Simulation summary

1. PdS6F2 (C2/m): DD-r²SCANH+SOC computed smallest direct gap 2.971 eV
2. CdIn2SnO6 (R3), +3% uniaxial strain along [1-100]: MS1 computed smallest direct gap 1.349 eV
3. PbSnSSe (P2/m), uniaxially strained by -1% along [100]: B3LYP computed smallest direct gap 0.336 eV
4. Lu2OSeF2 (R-3m): DFT-PBEsol computed smallest direct gap 2.742 eV